Calculated properties

compound & space group & system & method & result \\
\hline
Sn3As2Se6(0001) & P-3 & terminated by half a layer of Sn over As & r2SCAN+rVV10 & Δz of surface Sn (positive away from the slab center) -0.20 Å \\
Cs3CdCl5(110) & I4/mcm & terminated by half a layer of Cs2Cl2 over CsCl2 & r2SCAN+rVV10 & Δz of surface Cs (positive away from the slab center) -0.22 Å; Δz of surface Cl (positive away from the slab center) 0.09 Å \\
B2 TiRh(111) & - & terminated by half a layer of Ti over Rh & r2SCAN & Δz of surface Ti (positive away from the slab center) -0.20 Å \\
Nb2Mn3Ni & P63/mmc & (10-10) surface, ending in Mn over 2 Nb & r2SCAN & Δz of surface Mn (positive away from the slab center) 0.15 Å \\
Ba(OH)2·H2O(120) & Pmc2_1 & terminated by H over H and Ba & r2SCAN+rVV10 & Δz of surface H (positive away from the slab center) 0.12 Å \\
AgV3O8(10-1) & P2_1/m & terminated by half a layer of Ag over O & r2SCAN & Δz of surface Ag (positive away from the slab center) -0.27 Å \\
NiCu3(111) & Pm-3m & terminated by NiCu3 over NiCu3 & r2SCAN & Δz of surface Cu (positive away from the slab center) -0.01 Å; Δz of surface Ni (positive away from the slab center) -0.06 Å \\
Ru2Pt3(10-11) & R-3m & terminated by half a layer of Pt over Ru, Pt and Pt & r2SCAN & Δz of surface Pt (positive away from the slab center) -0.19 Å \\
C6H4Cl3CsN2O3(010) & P2_1/m & terminated by O over H & r2SCAN+rVV10 & Δz of surface O (positive away from the slab center) -0.30 Å \\
YSi3(110) & I4/mmm & terminated by half a layer of YSi2 over Si & r2SCAN & Δz of surface Y (positive away from the slab center) -0.28 Å \\
tetragonal PtO(110) & - & terminated by half a layer of O over Pt & r2SCAN & Δz of surface O (positive away from the slab center) -0.40 Å \\
InAl2N3(110) & Cmc2_1 & terminated by InAlN over N & r2SCAN & Δz of surface In (positive away from the slab center) -0.07 Å; Δz of surface N (positive away from the slab center) -0.02 Å; Δz of surface Al (positive away from the slab center) -0.25 Å \\
SrZnCr2O8(11-212) & R-3 & terminated by 2 O (out of SrZnCr2O8) over SrZnCr2O6 (out of SrZnCr2O8) and SrZnCr2O8 & r2SCAN & Δz of surface O (positive away from the slab center) -0.10 Å \\
SbTeSe3(110) & P2_1/m & terminated by half a layer of Sb over Te & r2SCAN+rVV10 & Δz of surface Sb (positive away from the slab center) -0.30 Å \\
SrBON(011) & P2_1/c & terminated by SrN over SrO & r2SCAN & Δz of surface N (positive away from the slab center) -0.09 Å; Δz of surface Sr (positive away from the slab center) -0.23 Å \\
Ruddlesden–Popper Sr3Ti2O7(110) & - & terminated by half a layer of O over Sr3Ti2O3 & r2SCAN & Δz of surface O (positive away from the slab center) -0.30 Å \\